DFT results

RPBE//PBE0-D3(BJ) predicts that the gas-phase reaction CHCCHCHCCH → CHCCCCCH + H2 (remark: not checked against measurements) has a heat of reaction, ΔH, at 298 K of 128.1 kJ/mol. rev-vdW-DF2//r²SCAN+rVV10 predicts that the etch step (*CH2)(*O)2SiF + HF(g) + H2O(g) → (*O)2SiF2 + *CH3 + H2O(g) (HF breaking the Si-C back bond, with H2O as the proton's relay; CH2 in place of one of the site's O neighbours) on α-cristobalite SiO$_{2}$(101) with 4.9 Q3 silanols per nm² (A = 1.63 nm² per surface cell) (remark: not checked against measurements) has a total binding energy of the two co-adsorbed molecules before reaction (negative if bound) of -1.24 eV, an energy of reaction between the separated reactants and the separated products of -0.29 eV, a reaction energy from the separated reactants to the separated products, at the best site found of -0.37 eV, a reaction energy with products still adsorbed, relative to the separated reactants of -0.81 eV and a product desorption energy of 0.52 eV. r²SCAN+rVV10 gives layered hexagonal phase of Al$_{0.67}$Sc$_{0.33}$N with a gallium cation fraction of 16.7%, constrained to stay flat (Al$_{24}$Sc$_{16}$Ga$_{8}$N$_{48}$ SQS supercell, one configuration, coherent with wurtzite (0001) at +2% biaxial strain) a volume per cation of 21.54 Å3, a c/a axial ratio of 1.341 and a mean biaxial stress (tension positive) of -13.0 GPa. HSE06 on r²SCAN geometries predicts that migration of the Co interstitial in Ti$_{2}$CN (I4$_{1}$/amd) (alloy with an ordered atomic arrangement) (remark: not checked against measurements; a hybrid on so coarse a k-mesh is unreliable in a metal) has a migration barrier E$_{m}$ (∥ [100]) of 0.95 eV. RPBE-D3(0) on r²SCAN+rVV10 geometries gives a single krypton atom on a suspended graphene membrane with one six-membered ring removed and the 6 pore-rim atoms replaced by oxygen (remark: r2SCAN+rVV10 missed its lab check on the few such cases measured) a physisorption binding energy E$_{b}$ (negative for a bound state) of -0.118 eV. hybrid DFT (HSE06) predicts that the N$_{\mathrm{O}}$–V$_{\mathrm{La}}$ center in A-type La$_{2}$O$_{3}$ (charge +1, spin 1/2, on the O site with 4 La at a mean 2.39 Å, about C1 symmetry, nucleus: N with 2 O at 1.36 to 1.37 Å and 3 La at 2.96 to 3.26 Å, part of the defect and with the most spin) has a ¹⁴N isotropic hyperfine coupling constant of 41.1 MHz, a ¹⁴N dipolar HFCC A$_{dip}$ (A∥ = A$_{iso}$ + 2A_dip) of 39.8 MHz, a ¹⁴N nuclear quadrupole coupling constant of 4.98 MHz, an EFG asymmetry parameter η of 0.37, a Voronoi spin population of the atom of 0.662 electrons and an atomic s spin population ρ$_{s}$ (PAW sphere) of 0.022 electrons. DFT (r2SCAN) gives Ni-Al divacancy in Ni5Al3 (Cmmm) (with the a axis shorter than b) (remark: this method missed its lab check on diffusion in compounds; a lower path may exist) a migration barrier along c of 1.14 eV, a defect formation energy plus migration barrier along the c axis, stoichiometric crystal at 300 °C of 3.75 eV and an E$_{m}$ (∥ c) from the lowest metastable minimum on the path of 1.03 eV. rev-vdW-DF2 gives a layer of adsorbed NH$_{2}$ on β-Mo$_{2}$N(001) with mixed Mo/N termination (lateral cell area: 1.08 nm²) a Φ at 10.2 adsorbates per nm² of 3.23 eV, a mean net charge per adsorbate from Bader analysis, coverage 10.2 per nm² of -0.46 e, a Φ at 11.1 adsorbates per nm² of 3.42 eV, a mean net charge per adsorbate from Bader analysis, coverage 11.1 per nm² of -0.44 e, a Φ at 12.0 adsorbates per nm² of 3.34 eV and a mean net charge per adsorbate from Bader analysis, coverage 12.0 per nm² of -0.44 e. r²SCAN ΔSCF on r²SCAN+rVV10 geometries gives a C atom (bonded to 3 H and N; one of 10 alike) of intact adsorbed Ta(NMe2)5 on Ru(0001)-(2×2) with 0.25 ML of O in hcp sites (coverage = 0.99/nm2) (remark: not checked against measurements) an initial-state part of the C 1s shift (relative to C bonded to 3 H and N in gaseous Ta(NMe2)5, after adding the adsorbate-free surface's work function) of 1.50 eV. r²SCAN (VASP) gives B_Ge at the (111) intrinsic stacking fault in Ge (Fd-3m) (q = 0, including its carrier, as in heavily doped material) a defect relaxation volume away from the fault, in the bulk-like region of -22.3 Å3. DFT (r2SCAN) predicts that an O atom (neighbours In at 2.09 Å (which has 4 O), In at 2.15 Å (5 O), In at 2.21 Å (5 O), In at 2.44 Å (6 O); 1.77 Å from the defect) at an O vacancy (charge +2; the missing O was bonded to 4 In; nearest metals In at 1.7 Å, In at 2.1 Å, In at 2.3 Å, In at 2.5 Å and Zn at 3.2 Å) in a-InGaZnO (In:Ga:Zn = 5:1:6) (remark: such values missed their lab check; a learned potential made the glass; includes a lasting rearrangement of the glass) has a ¹⁷O quadrupole coupling C_Q (eQV_zz/h) of -3.01 MHz and an EFG asymmetry parameter η of 0.82. r²SCAN+SOC + Boltzmann transport with a constant relaxation time gives NiAs-type IrSn (P63/mmc) (r2SCAN structure) (remark: the same calculation in r2SCAN missed its lab check on Hall coefficients for a constant mean free path; a component's sign depends on the scattering that is assumed) an ordinary Hall coefficient R$_{0}$ at 295 K in a weak field parallel to a (negative for electron-like carriers) of -0.556 ×10⁻¹⁰ m³/C, an ordinary weak-field Hall coefficient at 295 K with the field along the c axis (negative for electron-like carriers) of -0.596 ×10⁻¹⁰ m³/C and an orientationally averaged weak-field ordinary Hall coefficient at 295 K of -0.569 ×10⁻¹⁰ m³/C. r²SCAN + transition-state theory with a kT/h prefactor predicts that a Si dangling bond (backed by two O and one Ge) near the interface of SiO2 on Ge(001) (1.1 Å into the amorphous SiO2 from interface 2, total charge 0, reaction: Si• + H2O → Si-OH + H) (remark: one path at one site in one model; the released atom ends up bonded, not free; more than one step, with one saddle converged; not checked against measurements) has a log10(k$_{reverse}$ [s⁻¹]) at 125 °C, incl. ZPE of 3.2 and a log10(k$_{reverse}$ [s⁻¹]) at 400 °C, incl. ZPE of 7.4. r²SCAN+rVV10 predicts that InMe3 adsorbed on bare monoclinic HfO2(001) (non-dissociative adsorption, θ = 0.95 nm⁻²) (remark: not checked against measurements; the surface is metastable, as it has a lower form) has an adsorption energy, negative when adsorption is favourable of -1.69 eV. ωB97M-V/SMD//B3LYP-D4 gives the aqueous cleavage of the Si-O bond of Si(OH)3-OZr(OH)3 (a cluster model of a silicate of Zr) by water (helped by H3PO4) (3 further explicit waters, etchant at 1 mol/L, associative path) (remark: this method missed its lab check; includes the metal's uptake of water; the metal may hold too few waters; forms with a further bridge, which can be much lower, were left out) a ΔG of the reactant complex vs. separated reactants (25 °C) of -67.0 kJ/mol, a ΔG$_{TS1}$ relative to the sum of the isolated reactants (Si–O bond making, T = 25 °C) of 12.8 kJ/mol, a free-energy difference at 25 °C (first intermediate, an adduct, minus separated reactants) of 5.8 kJ/mol, a free energy of intermediate 2 (an adduct) with respect to the isolated reactants at 25 °C of 6.8 kJ/mol, a TS3 free energy vs. free reactants (Si-O bond rupture, 25 °C) of 18.8 kJ/mol and a Gibbs free energy change from the separated reactants to the product complex at 25 °C of -67.3 kJ/mol. r²SCAN+rVV10 with PBEsol's Born charges and ε∞ predicts that In/Ta co-substituted rutile TiO$_{2}$ (4 In and 4 Ta per 8 f.u., each replacing one Ti) (lowest arrangement found, stress-free, space group P-421m, the ideal rutile cell's axes a ≤ b, single domain at 0 K and fixed strain) (remark: this method missed its lab check; undoped rutile TiO2 comes out much too soft) has a dielectric constant along b between fields of ±1 MV/cm of 31.9, a field-induced polarization along b at 1 MV/cm of 2.73 μC cm⁻² and an ESD at 1 MV/cm along b of 1.37 J/cm³. transition-state theory on rev-vdW-DF2//r²SCAN+rVV10 (no better than guessing on published processes) gives the initial uptake of HfCl4 after the inhibitor pyridine (100 Pa; a full layer wherever it stays) on clean Cu(111) compared with amorphous SiO$_{2}$ with an OH density of 4.1 nm⁻² (p$_{precursor}$ = 10 Pa) (remark: this method missed its lab check on sticking probabilities; first steps on ideal surfaces, not a film's selectivity; one patch of a glass that a learned potential made; the limits are for a further step that takes 1 s or no time; the slab has a lower form; this approach missed its lab check on selectivity; uptake on Cu(111) is rough) a lower bound on log10 of the ratio of uptake rates, Cu(111) to SiO$_{2}$, at 150 °C of -8.7, a lower bound on log10 of the ratio of uptake rates, Cu(111) to SiO$_{2}$, at 250 °C of -9.8, a lower bound on log10 of the ratio of uptake rates, Cu(111) to SiO$_{2}$, at 350 °C of -10.1, an upper limit of log10(R_Cu(111)/R_SiO$_{2}$) for uptake at 150 °C of 0.1, an upper limit of log10(R_Cu(111)/R_SiO$_{2}$) for uptake at 250 °C of 0.4 and an upper limit of log10(R_Cu(111)/R_SiO$_{2}$) for uptake at 350 °C of 0.9. ωB97M-V/C-PCM//B3LYP-D4 gives the aqueous oxidation of the Si-Si bond of SiF-Si under the dimer of a nine-atom cage cut from Si(100) and capped with H (a cluster model of silicon) by HO2⁻ (3 extra explicit H2O, [etchant] = 1 M, multistep oxidation pathway) (remark: this method missed its lab check) an effective activation Gibbs energy at 25 °C (maximum rise above the lowest preceding minimum, reactants included) of 27.8 kJ/mol and a log10 of the pseudo-first-order Eyring rate constant per bond in s⁻¹ at 25 °C and 1 mol/L etchant of 7.9. transition-state theory on ωB97M-V//r²SCAN+rVV10 gives the reaction [C4H11N]* + HfCl4 → [C4H11N]·HfCl4* at a full inhibitor layer of butylamine (bound by BuNH2 → C4H11N*; 1.7 per nm²) on amorphous Si3N4 with 4.3 NH2 and 4.3 NH per nm² (1.16 nm² cell, gas at 10 Pa) (remark: not checked against measurements; an unconfirmed saddle; its edge-sharing tetrahedra may be unusually reactive; one patch of a glass that a learned potential made; the reference layer relaxed to a lower form; the slab has a lower form; with estimated vibrations) a log10 of the forward rate constant from the adsorbed state (s⁻¹) at 250 °C of -3.1. r²SCAN+rVV10 with PBEsol's Born charges and ε∞ predicts that BaSnO$_{3}$ crystallized in a perovskite lattice ((001) epilayer, biaxial strain +1%, SG P4/mmm, pseudocubic a ≤ b, single domain, T = 0 K, const. strain) (remark: not checked against measurements) has an out-of-plane ε$_{r}$ between E = −1 and +1 MV/cm of 17.7, an induced OOP polarization at a bias field of 1 MV/cm of 1.47 μC cm⁻² and an electrostatic energy density stored at 1 MV/cm along the film normal of 0.74 J/cm³. HSE06 ΔSCF on r²SCAN geometries predicts that an In atom (neighbours O at 2.13, 2.15, 2.17, 2.25 and 2.38 Å; H at 1.92 Å; nearest metal Ga at 3.14 Å; 1.92 Å from the defect) at an O vacancy holding two H (charge +2; as one H on metal and a hydroxyl; the missing O was bonded to 3 In and 1 Zn; nearest metals In at 2.1 Å, In at 2.1 Å, In at 2.6 Å, Zn at 2.7 Å and Ga at 3.2 Å) in amorphous InGaZnO$_{4}$ quenched at 3 K/ps (remark: not checked against measurements; a learned potential made the glass; without the cell's charged background, about 0.2 eV higher per unit of positive charge) has an In 3d binding energy relative to the average for indium in the defect-free film of 0.15 eV. DFT (r2SCAN) gives an O atom (bonded to 3 In and 1 Zn at 2.01 to 2.19 Å) in a-InGaZnO (In:Ga:Zn = 1:1:2) (defect-free, melt-quenched sample 3) (remark: such values missed their lab check; a learned potential made the glass) a ¹⁷O quadrupole coupling C_Q (eQV_zz/h) of -1.46 MHz and an EFG asymmetry parameter η of 0.68. detailed balance with unit sticking on optB88-vdW//rev-vdW-DF2 predicts that adsorbed cyclo[CH$_{2}$CH$_{2}$CH$_{2}$CH$_{2}$CH$_{2}$CH$_{2}$] on the Si-terminated tetragonal WSi$_{2}$(112) surface (remark: the same calculation in rev-vdW-DF2 missed its lab check on binding energies) has a log10(k$_{des}$/s⁻¹) at 200 °C of 9.7, a log10(k$_{des}$/s⁻¹) at 300 °C of 10.6 and a log10(k$_{des}$/s⁻¹) at 400 °C of 11.2. DFT (r2SCAN) predicts that amorphous indium gallium zinc oxide with In:Ga:Zn = 2:3:1 (remark: a learned potential made the glass; this method's gaps are too narrow, to judge by measurements; larger cells give narrower gaps) has a calculated electronic band gap, tail states included of 1.55 eV.